DFT results

* gas-phase dissociative ionization e⁻ + IrCp(CO)(SMe2) → IrCp(SMe2) + CO⁺ + 2 e⁻: ωB97M-V//ωB97X-D3(BJ) (remark: not checked against measurements; a ground state's spin is unsure) thermochemical threshold energy at 0 K 17.07 eV
* polar orthorhombic (Pca21) Hf0.5Zr0.5O2 with Gd on 3.12% of the cation sites and Ta on 3.12% of the cation sites, stress-free, one quasi-random Hf15Zr15GdTaO64 cell, uniform polarization reversal with oxygen crossing the cation planes, through Pbcm: DFT-LDA (remark: the same calculation in r2SCAN+rVV10 missed its lab check; real films switch at far lower fields) intrinsic coercive field from the path's steepest slope (forward) 17.3 MV/cm, intrinsic coercive field from the path's steepest slope (backward) 18.0 MV/cm
* intermediate complex in the ligand exchange RuOF4 + AlCl3 → RuOClF3 + AlCl2F in the gas phase, in the singlet state, with the new bonds and those yet to be cleaved: ωB97X-D3(BJ) Ru-F distance (bond that the reaction breaks) 2.23 Å, Ru-F Mayer bond order (bond that the reaction breaks) 0.30, Al-Cl distance (bond that the reaction breaks) 2.33 Å, Al-Cl Mayer bond order (bond that the reaction breaks) 0.54, Ru-Cl distance (bond that the reaction forms) 2.35 Å, Ru-Cl Mayer bond order (bond that the reaction forms) 0.77
* amorphous SiO2 with an amorphous Al2O3 overlayer, O vacancy (charge +2; 5.9 Å into the amorphous SiO2 from the interface; nearest its centre are O at 2.4 Å, Si at 2.5 Å and Si at 2.6 Å) in a stack: PBEsol on HSE06 geometries (remark: atoms' shifts narrowly missed their lab check; one small model of the interface) initial-state Si 2p binding-energy shift caused by the defect (one atom 4.1 Å from the defect's centre) 1.81 eV, initial-state O 1s binding-energy shift caused by the defect (one atom 4.1 Å from the defect's centre, the lower in value of 2 sorts there) 1.51 eV, initial-state O 1s binding-energy shift caused by the defect (one atom 4.1 Å from the defect's centre, the higher in value of 2 sorts there) 1.60 eV, initial-state O 1s binding-energy shift caused by the defect (one atom 4.2 Å from the defect's centre) 1.76 eV
* CH3-terminated amorphous SiO2 (4.1 Si-CH3 nm⁻²), surface C atom (bonded to 2 H, and to 2 O of the adsorbate; 0.7 Å below the adsorbate-free surface's top heavy atom) beside reacted O3 (split into CH3O (with CH3 from the slab, with no bond to the surface) and O2 (on C and Si)), θ = 0.69 nm⁻²: r2SCAN on r2SCAN+rVV10 geometries (remark: one small patch, and a learned potential made the glass; other products may be lower) Bader charge of C (ground state) 1.02 e, Bader charge of C (with the core hole, counting its charge) -0.04 e
* CO⁺ + Rh(CO)2(NO) + 2e⁻ fragmentation channel of gas-phase Rh(CO)3(NO) under electron impact: r2SCAN-D4//ωB97X-D3(BJ) (remark: not checked against measurements) thermochemical threshold energy at 0 K 15.04 eV
* gas-phase DI channel e⁻ + TiF3Cl → 2e⁻ + TiF3⁺ + Cl: B2GP-PLYP-D3(BJ)//ωB97X-D3(BJ) (remark: not checked against measurements) thermochemical threshold energy at 0 K 13.42 eV
* reaction Ru(Me-amd)2(CO)2(g) + 5 CH3CH2OH(g) → Ru(s) + 5 CH3CHO(g) + 2 CH2CO(g) + 2 N2(g) + 6 CH4(g), Me-amd: N,N'-dimethylacetamidinate: RPBE//rev-vdW-DF2 (remark: this method missed its lab check, putting depositions too far uphill) electronic reaction energy -0.26 eV, reaction free energy with each gas at 1 bar (200 °C) -7.63 eV, reaction free energy with each gas at 1 bar (300 °C) -8.93 eV, reaction free energy with each gas at 1 bar (400 °C) -10.22 eV
* substrate-free HfO2 film with a thickness of 8 cation layers, cut parallel to the (001) plane of the polar Pca21 crystal, polar c axis, F⁻ adsorption on the positive face and F-for-O substitution on the negative face, 1 of each per 26 Å² surface cell: HSE06 on r2SCAN+rVV10 geometries (remark: this method missed its lab check; the k-mesh can miss a band edge) ionisation energy (from the bulk band edge, polarization's positive face) 7.63 eV, ionisation energy (from the bulk band edge, polarization's negative face) 8.30 eV
* bixbyite In2O3 (Ia-3), Au_In, lowest-energy configuration for each charge state: HSE06 hybrid DFT (remark: not checked against measurements) lowest principal value of the elastic dipole (positive if it expands the crystal) (charge 0) -3.1 eV, middle principal value of the elastic dipole (positive if it expands the crystal) (charge 0) 4.1 eV, highest principal value of the elastic dipole (positive if it expands the crystal) (charge 0) 7.3 eV
* the Si vacancy on Si-terminated MnP-type PdSi(100), ideal cut: RPBE + transition-state theory with r2SCAN vibrations (remark: the same calculation in r2SCAN missed its lab check on pure metals' adatoms; another, rearranged cut of this plane is lower; this ideal face wouldn't be stable in equilibrium) log10 of the defect's own diffusion coefficient in cm²/s at 300 °C (along [010]) -7.2
* As-substituted Si3Ge (P-4m2, 4.17% of the Si sublattice, dopant concentration 1.5×10²¹ cm⁻³), ordered alloy, periodic array of neutral dopants, site beside 2 Si and 2 Ge, at the undoped r2SCAN lattice, site symmetry mm2, no spin-orbit coupling: LAK on r2SCAN geometries (remark: the same calculation in HSE06 missed its lab check; another form is close in energy, and other methods may prefer it; the sampled k-points may miss some valleys) optical effective mass (undoped host with as many electrons in jellium) 0.473 m_e, unscreened plasma energy (undoped host with as many electrons in jellium) 2.10 eV
* single Sn atom on freestanding 1H-phase WS2 monolayer with both S atoms removed from each of two neighbouring columns, adsorption minimum, periodically repeated 77-atom sheet: HSE06+rVV10 on r2SCAN+rVV10 geometries highest filled level relative to the vacuum (on the atom's side) -5.90 eV, lowest empty level relative to the vacuum (on the atom's side) -4.78 eV
* clean Si(001)-2×1, strained by +3.0% in its plane, with its top layer of As, reaction 2 As (top layer) → As2(g) + a dimer vacancy (desorption of a group V dimer) at the two atoms of one dimer (bare As and bare As), 2.51 nm² cell: HSE06-D3(BJ)//r2SCAN+rVV10 (remark: not checked against measurements; for the first to leave a perfect terrace) reaction energy (to the separated products) 6.55 eV
* monoclinic (P21/c) Hf0.5Zr0.5O2 with Al on 3.12% of the cation sites and F on 1.56% of the anion sites, stress-free, one quasi-random Zr16Hf15AlO63F cell: r2SCAN+rVV10 effective coordination number of Al 5.2, mean bond length of Al 1.925 Å, effective coordination number of Hf 6.7, mean bond length of Hf 2.126 Å, effective coordination number of Zr 6.6, mean bond length of Zr 2.136 Å
* C interstitial at the (131) twin boundary of C54-type TiSi2, 1 solute atom per 0.73 nm², axes chosen with a < b < c: RPBE (remark: not checked against measurements) Rice-Wang change in the work of separation per solute atom (negative if embrittling) (solute at its most stable site on either fracture surface) -0.11 eV
* the reaction Cu(CF3C(O)CC(CF3)O)(hfac)* → Cu(hfac)* + CF3C(O)CC(CF3)O* on Cu(111), hfac: hexafluoroacetylacetonate: RPBE//rev-vdW-DF2 (remark: this method puts whole depositions too far uphill) reaction energy (each species adsorbed separately) -0.48 eV
* fluorinated rutile SnO2(110) slab with 9.3 surface F per nm², reaction Sn* + 4 F* + 2 Al(CH3)3(g) → Sn vacancy + SnF2(CH3)2(g) + 2 AlF(CH3)2(g) at a top Sn atom (originally bonded to 5 O and 1 F), surface area of 1.29 nm² per cell: rev-vdW-DF2//r2SCAN+rVV10 (remark: r2SCAN+rVV10 missed its lab check on which materials etch; sensitive to the slab's thickness) overall reaction energy per atom removed 1.39 eV
* aqueous oxidation of the Si-H bond of Si(SiH3)(CH3)(OH)-H (a cluster model of silicon with carbon) by peracetic acid, 3 additional H2O treated explicitly, etchant at 1 mol dm⁻³, oxidation in one elementary step as an alternative to the lowest route found: PBE0-D3(BJ)/SMD//B3LYP-D4 (remark: this method missed its lab check) Gibbs energy barrier at 25 °C (largest rise from the reactants or any minimum reached first) 94.5 kJ/mol
* TiIrGe (Pnma), relaxed using the r2SCAN functional, b the shortest axis and c the longest: r2SCAN with spin–orbit coupling + Boltzmann transport with a constant mean free path (remark: not checked against measurements) transverse orbital magnetoresistance Δρ/ρ (averaged over three axes, with field times mean free path at 100 T nm) 1.4 %, transverse orbital magnetoresistance Δρ/ρ (averaged over three axes, with field times mean free path at 1000 T nm) 45 %, longitudinal orbital magnetoresistance Δρ/ρ (averaged over three axes, with field times mean free path at 100 T nm) 0.51 %, longitudinal orbital magnetoresistance Δρ/ρ (averaged over three axes, with field times mean free path at 1000 T nm) 14 %
* the aqueous equilibrium [In(H2O)6]³⁺ + C2H2O2S²⁻ ⇌ [In(C2H2O2S)(H2O)4]⁺ + 2 H2O, ligand, in any protonation state: thioglycolate: r2SCAN-D4/SMD//B3LYP-D4 with 12 explicit outer waters (remark: the same calculation in ωB97M-V/SMD missed its lab check; the method's mean absolute error on like measurements is 1.9 log units) log10 of the binding constant at 25 °C 16.5
* gaseous NO3, name: the neutral radical of the nitrato ligand: ωB97M-V//ωB97X-D3(BJ) (remark: spin-contaminated) O 2p share of the orbital emptied by vertical ionization 99 %, root-mean-square radius of the orbital emptied by vertical ionization 1.1 Å
* SiHN(CH3)2(ads) → N(CH3)2(ads) + SiH(ads) on Si-terminated t-WSi2(112): harmonic transition-state theory on optB88-vdW//rev-vdW-DF2 (remark: the same calculation in rev-vdW-DF2 missed its lab check on barriers; the surface itself rearranges) log10 of the forward rate constant in s⁻¹ (200 °C) 12.5, log10 of the forward rate constant in s⁻¹ (300 °C) 12.6, log10 of the forward rate constant in s⁻¹ (400 °C) 12.7
* non-crystalline In–Ga–Zn oxide with [In]:[Ga]:[Zn] = 3:1:2, In atom (neighbours O at 2.04, 2.05, 2.14 and 2.18 Å; nearest metal Ga at 3.06 Å; 3.31 Å from the defect) at an O vacancy (charge +2; the missing O was bonded to 2 In and 1 Ga; nearest metals Ga at 2.4 Å, In at 2.6 Å, Ga at 3.2 Å, In at 3.3 Å and Zn at 3.4 Å): LAK on r2SCAN geometries (remark: such values missed their lab check, which had only other elements; a learned potential made the glass) quadrupole coupling C_Q of ¹¹⁵In 341 MHz, field-gradient asymmetry η 0.71
* CH3CNCH3 adsorbed on Sc/Si-terminated ScSi(010) (axes c < a < b): RPBE//rev-vdW-DF2 (remark: the same calculation in rev-vdW-DF2 missed its lab check; the program warned about an electronic state) formation energy (against CH4(g), NH3(g) and H2(g)) 3.42 eV
* HfO2:Nd (Pca2₁, 6.25% cation-site substitution, 1.56% of O sites vacant for charge balance), (111) film with ε_xx = ε_yy = +2% in the film plane, one quasirandom Hf30Nd2O63 supercell, monodomain, index 1 for the long axis, index 3 for the polarization direction relative to fluorite: DFT-LDA (remark: not checked against measurements) elastic constant C11 333 GPa, elastic constant C22 371 GPa, elastic constant C33 367 GPa, elastic constant C23 117 GPa, elastic constant C13 99 GPa, elastic constant C12 124 GPa
* non-crystalline In–Ga–Zn oxide with [In]:[Ga]:[Zn] = 10:1:1, In atom (neighbours O at 2.01, 2.09, 2.09, 2.41 and 2.41 Å; nearest metal In at 3.14 Å; 2.48 Å from the defect) at an O vacancy (charge +2; the missing O was bonded to 2 In, 1 Ga and 1 Zn; nearest metals Zn at 1.9 Å, In at 2.3 Å, In at 2.5 Å, Ga at 2.5 Å and Ga at 3.6 Å): LAK ΔSCF on r2SCAN geometries (remark: not checked against measurements; a learned potential made the glass; without the cell's charged background, about 0.2 eV higher per unit of positive charge) core-level In 3d binding-energy shift (relative to its element's mean in the defect-free film) 0.57 eV
* B3 AlAs, W_Al, net charge: +1, unpaired electrons: 2, free-carrier scattering omitted: PBEsol (partly with r2SCAN force constants) + T-matrix and Boltzmann transport (remark: the same calculation in r2SCAN missed its lab check on dopants that give free carriers; the defect's scattering is probably a little low; leaves out scattering by the defect's spin or reorientation) lattice thermal conductivity at 300 K (1e17 defects/cm³) 70.1 W/(m K), lattice thermal conductivity at 300 K (1e18 defects/cm³) 66.7 W/(m K), lattice thermal conductivity at 300 K (1e19 defects/cm³) 51.2 W/(m K), lattice thermal conductivity at 300 K (1e20 defects/cm³) 24.5 W/(m K), lattice thermal conductivity at 300 K (1e21 defects/cm³) 8.15 W/(m K)
* surface decomposition of CHCCHC* to CHCCC* + H* on the Al termination of θ-CuAl2(001): harmonic transition-state theory on rev-vdW-DF2 (remark: this method missed its lab check on barriers; the surface itself rearranges) log10 of the forward rate constant in s⁻¹ (200 °C) 2.5, log10 of the forward rate constant in s⁻¹ (300 °C) 4.4, log10 of the forward rate constant in s⁻¹ (400 °C) 5.8
* clean (110) surface of molybdenum, surface Mo atom (bonded to 10 Mo, and to O of the adsorbate; 0.1 Å above the adsorbate-free surface's top heavy atom; one of 2 alike) beside reacted MoOCl4 (split into ClMoO (on Mo) and 3 × Cl (on Mo)), θ = 0.89 nm⁻²: r2SCAN+rVV10 (remark: other products may be lower) shortest bond length Mo-Mo 2.58 Å, longest bond length Mo-Mo 3.20 Å, bond length Mo-O (to the adsorbate) 2.11 Å
* periclase (MgO), Ga_Mg, lowest-energy configuration for each charge state: DD-r2SCAN (remark: not checked against measurements) isotropic principal value of the elastic dipole (positive if it expands the crystal) (charge -1, Fermi level at the valence band top) 16.5 eV
* H interstitial in amorphous In-Ga-Zn-O (In:Ga:Zn = 2:1:3), 162-atom supercell, sample 7: HSE06 (relaxed in HSE06) (remark: a learned potential made the glass; not checked against measurements; the RPA puts such levels lower in energy) transition level below conduction band (+1/-1, between each charge's most stable site, counting only the hydride at -1) -0.78 eV, transition level below conduction band (+1/-1, between each charge's most stable site) -0.13 eV